First-principles data

## Pd4Zn2GaSn [P4/mmm], Ni substituting for Zn (14-fold site), 1 in 8
r²SCAN+rVV10 results
remark: doubtful: it includes the strain energy of another functional's geometry
substitution energy: 0.49 eV

## hexagonal YZnSn [P63/mmc, No. 194], Ca_Y (next to 6 Zn), 1 in 12
rev-vdW-DF2 results
remark: doubtful: it includes the strain energy of another functional's geometry
substitution energy: 0.36 eV

## Pt2B [P63/mmc], Ni substituting for Pt, 1 in 16
MACE-MPA-0 (machine-learned potential) results
substitution energy: 0.18 eV

## cubic Pd3In7 [Im-3m, No. 229], Bi_Pd, 1 in 12
HSE06 results
remark: doubtful
substitution energy: 3.13 eV